1. MoSi2 [I4/mmm], Mo on Si's site paired with one Si vacancy: r2SCAN (remark: this method missed its lab check on diffusion in compounds; uses lower magnetic states in which it wasn't relaxed; may not be converged with the cell's size) effective formation energy (stoichiometric crystal at 300 °C) 5.70 eV
2. silicon adatom on the silicon-terminated (130) face of C49-phase ZrSi$_2$, lowest-energy termination, no surface reconstruction: PBEsol (remark: not checked against measurements; this ideal face wouldn't be stable in equilibrium) effective formation energy (against the bulk, stoichiometric crystal at 300 °C) -0.15 eV
3. V_Pt on the Si-terminated I4/mmm Pt$_2$Si(110) surface, lowest-energy termination, no surface reconstruction: RPBE (remark: not checked against measurements) effective formation energy (against the bulk, stoichiometric crystal at 300 °C) 0.48 eV
4. vacant Si site on the Si-terminated (001) facet of PdSi (structure type MnP), lowest-energy termination, no surface reconstruction: PBEsol (remark: not checked against measurements; its lowest form is 2 × Si vacancy plus Si adatom; a lower form of the defect may exist; may depend on the cell's size; may not be converged with the cell's size; this ideal face wouldn't be stable in equilibrium) effective formation energy (against the bulk, stoichiometric crystal at 300 °C) -1.59 eV